First-principles data

The band of the rock of CH3 bonded to C (mixed with the C-C stretch of CH3 bonded to C; 2 modes per cell) at the reacting site before the step O-Ru(EtCp)* + N2H4 → O-Ru(NHNH2)* + EtCpH (earlier: Ru(EtCp)(dmpd) binds at O-H and loses dmpd as Hdmpd; dmpd = 2,4-dimethylpentadienyl) on hydroxylated α-cristobalite SiO2(101) (single silanols, 4.9 OH/nm²) (1.6 nm² cell) was studied in r2SCAN+rVV10 (remark: such values missed their lab check in r2SCAN+rVV10), where its ω_harm (intensity-weighted mean) equals 1090 cm^-1 and its harmonic freq. (deuterated, H → D) equals 892 cm^-1.